Compound; Symmetry; Case; Theory; Remark; m_e* [m0]
ordered Hf0.25Zr0.5Ti0.25O2; Amm2, #38; -; GGA-PBE; doubtful; 2.61
PbO; Pmn21; sheet, 1 layer; LDA; -; 0.31
GeSn2N4; P21/m, #11; -; SCAN; -; 0.14
Ga2ScAlO6; P1; -; r2SCAN+rVV10; -; 0.37
NaLaZn4P4; P2/m; -; GGA-PBEsol; -; 0.27
NbSb3O10; Cm, #8; -; GGA-PBE; -; 0.48
ordered Mg0.25Cd0.25Zn0.5O; Pm, #6; -; r²SCAN; -; 0.22
Sc5InYN7; Cm, #8; -; GGA-PBE; -; 0.32